[HSE] α-quartz SiO2 in P3221, interstitial F next to interstitial H, charge -1, spin 1/2, about C1 symmetry, nucleus: O with 2 Si at 1.60 to 1.70 Å, 2.29 Å from the atom with the most spin (remark: this charge is never the stable one): smallest-magnitude principal value of the ¹⁷O hyperfine tensor = -22.5 MHz, oxygen-17 hyperfine interaction tensor eigenvalue with the middle absolute value = -22.6 MHz, ¹⁷O HFC principal value Aii (greatest in magnitude) = -47.8 MHz, core-polarization contribution to the ¹⁷O isotropic hyperfine coupling constant = 6.21 MHz